Cu2MgSiSe2S2 (#5)
functional: r2SCAN
field gradient Vzz (S): 10.3 ×10²¹ V/m²
field gradient's asymmetry (S): 0.08
quadrupole coupling size (S): 17.3 MHz
highest NQR line (S): 8.65 MHz

MnRuSi2 (Pmma)
functional: r2SCAN
field gradient Vzz (Mn): 1.44 ×10²¹ V/m²
field gradient's asymmetry (Mn): 0.51
quadrupole coupling size (Mn): 11.5 MHz
highest NQR line (Mn): 3.31 MHz
field gradient Vzz (Ru): -0.52 ×10²¹ V/m²
field gradient's asymmetry (Ru): 0.36

Ti3Fe4Al (#123)
functional: r2SCAN
field gradient Vzz (Al): -1.18 ×10²¹ V/m²
field gradient's asymmetry (Al): 0.00
quadrupole coupling size (Al): 4.17 MHz
highest NQR line (Al): 1.25 MHz

Ir2VGa (P4/mmm)
functional: r2SCAN
field gradient Vzz (V): 0.79 ×10²¹ V/m²
field gradient's asymmetry (V): 0.34
quadrupole coupling size (V): 0.998 MHz
highest NQR line (V): 0.211 MHz
field gradient Vzz (Ga): -2.88 ×10²¹ V/m²
field gradient's asymmetry (Ga): 0.02

Ca2PtZn6 (#164)
functional: r2SCAN
field gradient Vzz (Ca): 0.94 ×10²¹ V/m²
field gradient's asymmetry (Ca): 0.00
quadrupole coupling size (Ca): 0.932 MHz
highest NQR line (Ca): 0.200 MHz
field gradient Vzz (Zn): -3.47 ×10²¹ V/m²
field gradient's asymmetry (Zn): 0.76

LaHfSbO6 (P-31c)
functional: r2SCAN
field gradient Vzz (La): -3.64 ×10²¹ V/m²
field gradient's asymmetry (La): 0.00
quadrupole coupling size (La): 18.1 MHz
highest NQR line (La): 3.88 MHz
field gradient Vzz (Hf): 15.5 ×10²¹ V/m²
field gradient's asymmetry (Hf): 0.00

CsLa2AgSe4 (#63)
functional: r2SCAN+rVV10
field gradient Vzz (La): 2.79 ×10²¹ V/m²
field gradient's asymmetry (La): 0.10
quadrupole coupling size (La): 13.9 MHz
highest NQR line (La): 2.97 MHz

gadolinium oxycarbonate (#40)
functional: r2SCAN
field gradient Vzz (Gd): -7.00 ×10²¹ V/m²
field gradient's asymmetry (Gd): 0.33
quadrupole coupling size (Gd): 215 MHz
highest NQR line (Gd): 109 MHz
field gradient Vzz (C): 2.92 ×10²¹ V/m²
field gradient's asymmetry (C): 0.17

SrPd12P6 (#166)
functional: r2SCAN
field gradient Vzz (Sr): -1.40 ×10²¹ V/m²
field gradient's asymmetry (Sr): 0.00
quadrupole coupling size (Sr): 10.3 MHz
highest NQR line (Sr): 1.72 MHz
field gradient Vzz (P): -1.50 ×10²¹ V/m²
field gradient's asymmetry (P): 0.62

Sc5Zr4Ag (P4/mmm)
functional: r2SCAN
field gradient Vzz (Ag): -4.86 ×10²¹ V/m²
field gradient's asymmetry (Ag): 0.00

TiRuPdAl (#99)
functional: r2SCAN
field gradient Vzz (Ti): 1.56 ×10²¹ V/m²
field gradient's asymmetry (Ti): 0.00
quadrupole coupling size (Ti): 9.34 MHz
highest NQR line (Ti): 2.00 MHz
field gradient Vzz (Ru): -2.14 ×10²¹ V/m²
field gradient's asymmetry (Ru): 0.00

Zr2PtGa2 (#127)
functional: r2SCAN
field gradient Vzz (Zr): -5.69 ×10²¹ V/m²
field gradient's asymmetry (Zr): 0.40
quadrupole coupling size (Zr): 24.2 MHz
highest NQR line (Zr): 7.05 MHz
field gradient Vzz (Ga): 3.11 ×10²¹ V/m²
field gradient's asymmetry (Ga): 0.89